First-principles data

Compound & Case & Theory & Remark & Thermochemical reaction threshold ΔE(0 K) [eV] \\
\hline
dissociative electron attachment to gas-phase GeCl3(NH2) forming NH2⁻ and GeCl3 & - & PBE0-D3(BJ)//ωB97X-D3(BJ) & not checked against measurements & 2.87 \\
dissociative ionization of gas-phase WO2S by electron impact to give WOS⁺ + O + 2e⁻ & - & PBE0-D3(BJ)//ωB97X-D3(BJ) & not checked against measurements & 14.59 \\
formation of the CCl⁺/Cl⁻ ion pair in electron collisions with free CCl2 molecules & - & CCSD(T)//ωB97X-D3(BJ) & not checked against measurements & 8.53 \\
gas-phase ion-pair formation e⁻ + SiCl3(OiPr) → SiCl3⁻ + OiPr⁺ (rearranged) + e⁻ & - & ωB97M-V//ωB97X-D3(BJ) & not checked against measurements & 7.68 \\
the gas-phase dissociative ionization e⁻ + WH2Cl2 → WH2Cl⁺ + Cl + 2 e⁻ & - & CCSD(T)//ωB97X-D3(BJ) & not checked against measurements & 12.83 \\
gas-phase ion-pair formation e⁻ + Bi(vinyl)2 → Bi(vinyl)⁺ + C2H3⁻ + e⁻ & - & ωB97M-V//ωB97X-D3(BJ) & not checked against measurements & 8.95 \\
gas-phase dissociative ionization e⁻ + Y(iPr-fmd) → Y + iPr-fmd⁺ (rearranged) + 2 e⁻ & iPr-fmd: N,N'-diisopropylformamidinato & B2GP-PLYP-D3(BJ)//ωB97X-D3(BJ) & not checked against measurements; an atom's spin-orbit lowering may be too small & 10.34 \\
the gas-phase ion-pair formation e⁻ + [GaBr3]2 → GaBr3⁺ + GaBr3⁻ + e⁻ & - & r2SCAN-D4//ωB97X-D3(BJ) & not checked against measurements & 8.99 \\
gas-phase dissociative ionization e⁻ + Hf(EtCp)(NMe2)2 → Hf(NMe2)2 + EtCp⁺ + 2 e⁻ & - & PBE0-D3(BJ)//ωB97X-D3(BJ) & not checked against measurements; a ground state's spin is unsure & 12.05 \\
the gas-phase dissociative ionization e⁻ + AuMe(C2H4) → AuMe⁺ + C2H4 + 2 e⁻ & - & r2SCAN-D4//ωB97X-D3(BJ) & not checked against measurements & 10.77 \\
the gas-phase dissociative ionization e⁻ + SiMe2Et → SiMeEt + CH3⁺ + 2 e⁻ & - & r2SCAN-D4//ωB97X-D3(BJ) & not checked against measurements & 12.94 \\
gas-phase dissociative ionization e⁻ + TaMeCl3 → TaMeCl2 + Cl⁺ + 2 e⁻ & - & r2SCAN-D4//ωB97X-D3(BJ) & not checked against measurements; a ground state's spin is unsure & 17.74 \\
the gas-phase dissociative electron attachment e⁻ + InH2Et → InH2 + C2H5⁻ & - & CCSD(T)//ωB97X-D3(BJ) & not checked against measurements & 2.75 \\
gas-phase dissociative ionization e⁻ + SiH2(SMe) → SiH2⁺ + SMe + 2 e⁻ & - & r2SCAN-D4//ωB97X-D3(BJ) & not checked against measurements & 11.88 \\
electron-impact dissociative attachment of CF3Br gas forming CF2Br and F⁻ & - & r2SCAN-D4//ωB97X-D3(BJ) & not checked against measurements & 1.77 \\
the gas-phase dissociative electron attachment e⁻ + CrCl2 → CrCl⁻ + Cl & - & ωB97M-V//ωB97X-D3(BJ) & not checked against measurements; a ground state's spin is unsure & 2.77 \\